First-principles data

Q: What does r²SCAN give for Tl3In3TeS2 in P31m?
A: The electronic part of the relative permittivity (ε_el) is 18.97.

Task: estimate the r²SCAN result for vaterite CaCO3 (Ama2 model).
Answer: electronic part of the relative permittivity (ε_el) 2.64, frequency of the softest optical mode at the Brillouin-zone center 97 cm⁻¹, maximum zone-center phonon frequency with LO-TO splitting 1563 cm⁻¹ and average frequency of the IR-active modes 191 cm⁻¹
Experiment gives CaCO3 (calcite, R-3c) an electronic permittivity of 2.683 (in the basal plane, extrapolated from visible refractive index, refractive index dispersion).

Q: What does r²SCAN give for LiCN2H in R3?
A: The electronic part of the relative permittivity (ε_el) is 2.94, the frequency of the softest optical mode at the Brillouin-zone center is 123 cm⁻¹ and the maximum zone-center phonon frequency with LO-TO splitting is 3441 cm⁻¹.

Task: estimate the r²SCAN result for BaMgH2F2 in Cmc21.
Answer: electronic part of the relative permittivity (ε_el) 3.03

Q: What does r²SCAN give for Na2HfF6 in P321?
A: The electronic part of the relative permittivity (ε_el) is 1.94, the frequency of the softest optical mode at the Brillouin-zone center is 47 cm⁻¹ and the maximum zone-center phonon frequency with LO-TO splitting is 596 cm⁻¹.

Q: What does r²SCAN give for Cs2Ag2ZrTe4 in C222?
A: The electronic part of the relative permittivity (ε_el) is 5.47, the wavenumber of the softest optical phonon is 36 cm⁻¹, the maximum zone-center phonon frequency with LO-TO splitting is 234 cm⁻¹, the maximum principal refractive index n_max is 2.40 and the max. principal BEC of Zr is 2.34 e.

Task: estimate the r²SCAN result for Li3NbO4 in Pmn21.
Answer: electronic part of the relative permittivity (ε_el) 3.07, frequency of the softest optical mode at the Brillouin-zone center 116 cm⁻¹, maximum zone-center phonon frequency with LO-TO splitting 867 cm⁻¹ and average frequency of the IR-active modes 456 cm⁻¹

Task: estimate the r²SCAN result for Na2Ca(CO3)2 in P1.
Answer: electronic part of the relative permittivity (ε_el) 2.40, wavenumber of the softest optical phonon 80 cm⁻¹, maximum zone-center phonon frequency with LO-TO splitting 1588 cm⁻¹ and dielectric factor 1/ε∞ − 1/ε0 in the Fröhlich coupling 0.279

Task: estimate the r²SCAN result for InVO4 in I41/amd.
Answer: electronic part of the relative permittivity (ε_el) 4.44, wavenumber of the softest optical phonon 48 cm⁻¹, maximum zone-center phonon frequency with LO-TO splitting 953 cm⁻¹ and width of the range with a negative dielectric constant within the 770–1250 cm⁻¹ window 156 cm⁻¹

Task: estimate the r²SCAN result for K4CdAs2 in R-3m.
Answer: electronic part of the relative permittivity (ε_el) 4.73

Task: estimate the r²SCAN result for Tl3SbS3 in R3m.
Answer: electronic part of the relative permittivity (ε_el) 10.38

Task: estimate the r²SCAN result for RbNaPb2Te3 in R3m.
Answer: electronic part of the relative permittivity (ε_el) 9.32, frequency of the softest optical mode at the Brillouin-zone center 27 cm⁻¹ and maximum zone-center phonon frequency with LO-TO splitting 240 cm⁻¹